compound & space group & system & method & remark & result \\
\hline
Ga-vacancy defect near the interface of a pseudomorphically strained Al$_{0.5}$Ga$_{0.5}$N epilayer on GaN(0001) & - & 4.2 Å into the GaN from interface 2, the N face, (000-1), of GaN against Al0.5Ga0.5N, at a site bonded to 4 N & hybrid DFT (HSE06) & one site in one model; a metastable level; a broken-symmetry spin state; this method missed its lab check & vertical level above valence band of GaN (charge +1 to 0) 1.08 eV; relaxation energy after the vertical transition (charge +1 to 0) 0.38 eV; vertical level above valence band of GaN (charge 0 to +1) 0.22 eV; relaxation energy after the vertical transition (charge 0 to +1) 0.48 eV; mass-weighted displacement ΔQ between the charge states (+1/0) 1.9 amu^½ Å \\
MoSi$_2$(110) surface step SiH$_2$Br$_2$(a) → SiH$_2$Br(a) + Br(a) (tetragonal phase, Mo/Si-terminated) & - & - & harmonic transition-state theory on rev-vdW-DF2 & this method missed its lab check on barriers; it probably has a faster way to split; the saddle is mainly another motion than the bond's breaking & log10 of the forward rate constant in s⁻¹ (200 °C) 9.3; log10 of the forward rate constant in s⁻¹ (300 °C) 9.9; log10 of the forward rate constant in s⁻¹ (400 °C) 10.2; log10 of the backward rate constant in s⁻¹ (300 °C, per site at unit coverages) 8.5; log10 of the reaction probability per collision from the gas (300 °C) 0.0 \\
excess boron atom in a-TiN & - & mean over cells, at the highest saddle of the easiest endless path & DFT (r2SCAN) & a learned potential made the glass & distance from B to the nearest host atom 1.40 Å; coordination number of B 5.5 \\
H-terminated (111) face of diamond & - & reaction SiH3(g) + H* → SiH4(g) (abstraction by a radical) at a surface C atom, 0.88 nm² cell & HSE06-D3(BJ)//r²SCAN+rVV10 & r2SCAN+rVV10 missed its lab check on barriers & activation barrier (from the adsorbed state) 0.63 eV; transition-state energy (relative to the separated reactants) 0.40 eV; reverse barrier (from the adsorbed products) 0.12 eV; overall barrier (largest rise from any state to a later one, desorption included) 0.70 eV \\
hexagonal InN & - & substitutional platinum on the indium site & hybrid DFT (HSE06) & a further charge may be stable; this method missed its lab check & lowest stable charge 0.00 e \\
gas-phase proton-transfer reaction Ta(CH$_3$)$_3$Cl$_2$ + HCOOH → Ta(HCOO)(CH$_3$)$_3$Cl + HCl & - & - & ωB97M-V//ωB97X-D3(BJ) & this method missed its lab check on transition metals' reaction enthalpies & reaction enthalpy at 298 K 12.9 kJ/mol; Gibbs energy of reaction at 100 °C and 1 bar 23.7 kJ/mol; Gibbs energy of reaction at 200 °C and 1 bar 25.6 kJ/mol; Gibbs energy of reaction at 300 °C and 1 bar 27.1 kJ/mol; Gibbs energy of reaction at 400 °C and 1 bar 28.4 kJ/mol \\
monoclinic HfO$_2$ & #14 & calcium–niobium complex (Ca$_\text{Hf}$–Nb$_\text{Hf}$), charge 0, spin 1/2, about C1 symmetry, nucleus: O with 3 Hf at 2.04 to 2.19 Å, 2.79 Å from the atom with the most spin & r²SCAN on HSE06 geometries & this charge is never the stable one; the sign means little, as η is near 1 & quadrupole coupling eQVzz/h of ¹⁷O 1.30 MHz \\
one Y atom on free-standing monolayer 1H-MoS2 with Re in place of one Mo & - & - & rev-vdW-DF2 on r²SCAN+rVV10 geometries & not checked against measurements; a trap on the path costs more to leave & barrier to pass through the sheet from where it lands 3.64 eV \\